DFT results

| Compound | Space group | Functional | Remark | Electron band mass [mₑ] |
|---|---|---|---|---|
| PtPbO3 | No. 63 | LMBJ | doubtful | 1.02 |